{"formula": "La2Rh3ZnP4", "sg": "P-4m2", "case": "V_Rh× (5-fold site), 30-atom cell, from the pure elements", "xc": "DFT-HSE06", "remark": "doubtful: it includes the strain energy of another functional's geometry", "E_f [eV]": 2.7}
{"formula": "Ag2SiS3", "sg": "Cc", "case": "Zn substituting for Ag (site 1 of 2), 1 in 12", "xc": "HSE12", "calculated maximum gap around the Fermi energy [eV]": 1.216, "calculated gap between the highest occupied and lowest unoccupied levels [eV]": 1.030, "net magnetic moment of the simulation cell (spin only) [Bohr magnetons]": 0.999, "maximum site-projected spin moment [Bohr magnetons]": 0.226}
{"formula": "rutile TiO2", "sg": "P42/mnm", "case": "Rh substituting for Ti, 1 in 16", "xc": "DFT-PBEsol", "net magnetic moment of the simulation cell (spin only) [Bohr magnetons]": 1, "maximum site-projected spin moment [Bohr magnetons]": 0.466}
{"formula": "Co2AgAl4", "sg": "R-3m", "xc": "EAM (force field)", "remark": "doubtful: it relaxed to a cell whose proportions differ from the given one's by over 8%; without LO-TO splitting", "top zone-centre optical mode [cm⁻¹]": 306}
{"formula": "RbAuHgS2", "sg": "P-1", "case": "N_S, 1 in 12", "xc": "HISS", "remark": "doubtful", "calculated maximum gap around the Fermi energy [eV]": 1.717}
{"formula": "RhCu", "sg": "I41/amd", "xc": "DFT-HSE06", "calculated E_gap [eV]": 0.0}
{"formula": "Ru2Rh", "sg": "P-3m1", "case": "(0001) facet, 12.8 Å film", "xc": "DFT (LDA)", "density of electronic states g(E) within roughly 0.2 eV on either side of the Fermi level [states/eV per atom]": 1.274}
{"formula": "LaCo4B4", "sg": "P42/n", "xc": "mBEEF", "density of electronic states g(E) within roughly 0.4 eV on either side of the Fermi level [states/eV per atom]": 0.498}